First-principles data

In experiments on unstrained InBi (PH4I type (B10), P4/nmm), a = 5, c = 4.77 Å. When tetragonal In-Bi compound InBi (P4/nmm) (uniaxially strained by +2% along [110]) is calculated with r2SCAN, the unit cell dimension a is 4.920 Å, the length of lattice vector c is 5.213 Å, the density is 8.524 g/cc, the mean NN distance is 3.094 Å, the d_min(Bi–first shell) is 3.094 Å and the longest Bi–neighbour distance in the first coordination sphere is 3.094 Å.
We ran PBEsol on tetragonal Cr-Sn compound Cr₇Sn (I4/mmm) (remark: doubtful) and found that its C13 is 112.2 GPa, its C33 is 304.5 GPa, its C44 is 109.6 GPa, its largest local spin magnetic moment μ_spin is 1.384 μ_B, its ν (Hill average) is 0.244 and its polycrystalline longitudinal sound velocity is 6.347 km s⁻¹.